orthorhombic Pb<sub>2</sub>CdSSe<sub>2</sub> (space group Imm2, No. 44), neutral cadmium self-interstitial, relative to the pure elements, supercell of 30 atoms; GGA-PBEsol; defect formation enthalpy ΔH<sub>f</sub>: 1.95 eV
In3AlAs4 (space group P-4m2), neutral In interstitial, 32-atom cell, from the pure elements; vdW-DF3-opt2 (remark: doubtful: it includes the strain energy of another functional's geometry); defect formation enthalpy ΔH<sub>f</sub>: 2.99 eV
monoclinic Pb<sub>4</sub>SeTe<sub>3</sub> (space group C2/m, No. 12), neutral selenium vacancy, relative to the pure elements, supercell of 48 atoms; r2SCAN+rVV10 (remark: doubtful: it includes the strain energy of another functional's geometry); defect formation enthalpy ΔH<sub>f</sub>: 2.74 eV
rocksalt lead telluride (space group Fm-3m, No. 225), neutral lead-on-tellurium antisite, supercell size: 32 atoms, chemical potential limit: Te-rich; GGA-PBEsol (remark: doubtful); defect formation enthalpy ΔH<sub>f</sub>: 2.63 eV